First-principles data

Task: estimate the DFT (PBEsol) result for the band of the Hf-O stretch of O bonded to two Hf and Ru (the lower in wavenumber of 2 such; one mode per cell) at the reacting site after the step O-H* + RuCp2 → O-Ru(C5H5)* + CpH on hydroxylated m-HfO<sub>2</sub>(-111) with 2.3 terminal and 2.3 bridging OH groups per nm² (1.3 nm² cell) (remark: such values missed their lab check in r2SCAN+rVV10; the product may have lower forms; less sure, as it couples to atoms that were held).
Answer: vibrational frequency in the harmonic approximation 502 1/cm

Q: What does PBEsol at r2SCAN's lattice give for a boron–indium defect pair (B<sub>Ga</sub>–In<sub>Ga</sub>) in GaN (gallium mononitride) (charge 0, C1 symmetry, local vibrational mode: the highest of 7 found about its light atoms) (remark: the defect has a further local mode, which wasn't calculated; may lie within the host's longitudinal optical band)?
A: The vibrational frequency in the harmonic approximation is 775 1/cm.

Task: estimate the rev-vdW-DF2 result for the band of the Si-H stretch of SiH bonded to three Si (2 modes per cell) beside the reacting site before the step SiH3Cl(g) → SiH3* + Cl* (at two bonded surface atoms (bare Si and bare Si)) on otherwise hydrogen-covered silicon (110) face (1.3 nm² cell).
Answer: intensity-weighted mean harmonic frequency 2069 1/cm

Q: What does r2SCAN+rVV10 give for the band of the O-H stretch of hydrogen-bonded OH bonded to Si (the lower in wavenumber of 2 such; one mode per cell) at the reacting site before the step O-H* + SiMe3(OEt) → O-SiMe2(OEt)* + CH4 on amorphous SiO<sub>2</sub> with 4.1 OH/nm² (1.5 nm² cell) (remark: such values missed their lab check in r2SCAN+rVV10; one small patch, and a learned potential made the glass)?
A: The vibrational frequency in the harmonic approximation is 3443 1/cm and the harmonic frequency of the deuterated isotopologue (D replacing H) is 2510 1/cm.

Q: What does r2SCAN+rVV10 give for the band of the symmetric N-H stretch of weakly hydrogen-bonded NH2 bonded to Si (one mode per cell) at the reacting site after the step Ru(chd)(CO)3 → Ru(chd)(CO)2* + CO (chd = 1,3-cyclohexadiene) on β-phase Si<sub>3</sub>N<sub>4</sub> (0001) surface with areal densities of 6.0 NH<sub>2</sub>/nm² and 6.0 NH/nm² (1.5 nm² cell) (remark: such values missed their lab check in r2SCAN+rVV10; the product may have lower forms)?
A: The vibrational frequency in the harmonic approximation is 3522 1/cm and the harmonic frequency of the deuterated isotopologue (D replacing H) is 2546 1/cm.

Q: What does r2SCAN meta-GGA give for Al on Ge's site next to P on Ge's site in alpha-quartz GeO2 (P3121) (charge 0, C1 symmetry, local vibrational mode: the 3rd highest of 12, mainly a stretch of O-P) (remark: its lab check passed, but had no case like this)?
A: The vibrational frequency in the harmonic approximation is 1052 1/cm and the harmonic vibrational frequency with ¹⁸O substituted for ¹⁶O at an O site 1.55 Å from the defect P atom is 1014 1/cm.

Task: estimate the rev-vdW-DF2 result for the band of the Pt-C stretch of CH bonded to two C and Pt (mixed with the skeletal bend at CH bonded to two C and Pt; one mode per cell) at the reacting site after the step Pt(MeCp)Me3 → C9H15Pt* + H* (Pt(MeCp)Me3 dissociates at a C-H bond of the ring's methyl) on Ru(0001) + 1/4 ML O (hcp hollows, 2×2) (1.0 nm² cell) (remark: such values missed their lab check in r2SCAN+rVV10; the product may have lower forms).
Answer: vibrational frequency in the harmonic approximation 302 1/cm

Task: estimate the r2SCAN meta-GGA result for N on O's site next to Ta on Hf's site in HfZrO4 (Pc) (polar orthorhombic phase, Hf and Zr in alternate (001) planes, charge +2, at a 3-fold site of O, C1 symmetry, local vibrational mode: the only one) (remark: its lab check passed, but had no case like this; may lie within the host's longitudinal optical band).
Answer: vibrational frequency in the harmonic approximation 814 1/cm, ν̃_harm (¹⁴N → ¹⁵N at the defect's N) 802 1/cm and harmonic vibrational frequency with ¹⁸O substituted for ¹⁶O at an O site 1.54 Å from the defect N atom 800 1/cm

Q: What does r2SCAN+rVV10 give for the band of the antisymmetric stretch of H bonded to B and Ge (mixed with the symmetric stretch of H bonded to B and Ge; one mode per cell) at the reacting site after the step B2H6(g) → BH3* + BH3(g) (at the two atoms of one dimer (bare Ge and bare Ge)) on Ge(001)-(2×1) surface terminated with hydrogen except at the reaction site (2.6 nm² cell) (remark: the product may have lower forms)?
A: The vibrational frequency in the harmonic approximation is 1377 1/cm and the harmonic frequency of the deuterated isotopologue (D replacing H) is 979 1/cm.

Task: estimate the r2SCAN+rVV10 result for the band of the antisymmetric Al-O stretch of O bonded to three Al and Hf (mixed with the symmetric Hf-O stretch of O bonded to three Al and Hf; Al-O stretch of O bonded to three Al and Hf; the higher in wavenumber of 2 such; one mode per cell) at the reacting site before the step HfCl3* → HfCl2* + Cl* (earlier: HfCl4 dissociates at its bond to Cl) on bare α-Al<sub>2</sub>O<sub>3</sub>(0001) slab (1.4 nm² cell) (remark: such values missed their lab check in r2SCAN+rVV10; other bonds also changed, which the equation doesn't show).
Answer: vibrational frequency in the harmonic approximation 800 1/cm

Q: What does r2SCAN+rVV10 give for the band of the wag of NH2 bonded to two Mo (mixed with the twist of NH2 bonded to two Mo; the higher in wavenumber of 2 such; one mode per cell) at the reacting site after the step N2H4 → NH2* + NH2* (N2H4 dissociates at its N-N bond) on clean Mo(110) (1.1 nm² cell) (remark: such values missed their lab check in r2SCAN+rVV10; the product may have lower forms)?
A: The vibrational frequency in the harmonic approximation is 761 1/cm and the harmonic frequency of the deuterated isotopologue (D replacing H) is 565 1/cm.

Task: estimate the rev-vdW-DF2 result for the band of the antisymmetric deformation of SiH3 bonded to Si (2 modes per cell) at the reacting site after the step Si2H6(g) → Si2H5* + H* (at the two atoms of one dimer (bare Si and bare Si)) on clean Si<sub>0.5</sub>Ge<sub>0.5</sub>(001)-2×1 (2.5 nm² cell) (remark: the product may have lower forms).
Answer: intensity-weighted mean harmonic frequency 898 1/cm

Task: estimate the r2SCAN meta-GGA result for a vacancy–hydrogen defect pair (V<sub>S</sub>–H<sub>i</sub>) in cubic zinc monosulfide (charge -1, C2v symmetry, local vibrational mode: the highest of 3, an asymmetric Zn-H-Zn stretch) (remark: the cell may be too small; rough, as the stretch pulls hard on its neighbours).
Answer: vibrational frequency in the harmonic approximation 1513 1/cm, harmonic frequency calculated in the 64-atom host supercell with one k-point 1544 1/cm and harmonic frequency with the defect's H replaced by D 1074 1/cm

Q: What does HSE06 at r2SCAN's lattice give for a silicon–zirconium defect pair (Si<sub>Y</sub>–Zr<sub>Y</sub>) in bixbyite yttrium sesquioxide (charge 0, C1 symmetry, local vibrational mode: the 2nd highest of 3, mainly a stretch of O-Si) (remark: its lab check passed, but had no case like this)?
A: The vibrational frequency in the harmonic approximation is 760 1/cm.